| formula | symmetry | functional | remark | Nb$_3$Co$_3$Ge$_2$Si–Ta$_3$Co$_3$Ge$_2$Si mixing energy (P$\bar{6}$2m endmembers as reference) [meV atom⁻¹] |
|---|---|---|---|---|
| TaNb2Co3Ge2Si | Amm2 | revPBE | doubtful: it includes the strain energy of another functional's geometry | -1.198 |